{"compound": "Bi3 Ni1 Y3", "space_group": "I4̄m2, tetragonal", "method": "DFT-r2SCAN", "theoretical band gap [eV]": 0.00}
{"compound": "Co1 O12 Ta3 Ti2", "space_group": "Cmm2, orthorhombic", "method": "DFT-r2SCAN", "volume [Å³/atom]": 11.2}